Computed values

formula; symmetry; case; method; remark; result
Pt2Sn3; P63/mmc, hexagonal; manganese dissolved at low concentration; DFT (r2SCAN); it replaces Sn; "ΔH_sol at saturation 0.17 eV; relaxation volume ΔV_rel -6.6 Å³ per solute atom; magnetic moment of the solute atom 4.3 μ_B"
La4Ni3O10; Cmce, orthorhombic; (010) surface, O termination above La; DFT (r2SCAN); -; E_surf 1.00 J m-2
ZrTe; P-6m2; neutral Te vacancy, Te-rich; DFT (r2SCAN); -; "ΔEf without atomic relaxation 4.59 eV; ΔM_tot 0.0 μ_B"
B2 TiIr; -; (111) surface, a half layer of Ti termination above Ir; DFT (r2SCAN); -; E_surf 1.67 J m-2
Bi2Se2S; Pnma; N on Se's site, site 4c at 0.22 0.25 0.3, in the growth that favours it most; r2SCAN+rVV10 with HSE06 band edges; -; ΔHf (EF = E_VBM + Eg/2) 2.91 eV
K2(OH)Br; P21/m, monoclinic; (100) surface, O termination above 2 K, from the bulk band edges; DFT (r2SCAN); -; ionization potential 4.88 eV
CaCrNiAs2; I-4m2; (101) surface, ending in As over Cr; DFT (r2SCAN); -; electron work function 4.49 eV
ScRh3; Pm-3m, cubic; (110) surface, ScRh termination above 2 Rh and, on the other side, 2 Rh termination above ScRh; DFT (r2SCAN); -; "mean E_surf 2.25 J m-2; average isotropic surface stress (positive = tensile) 1.7 N/m"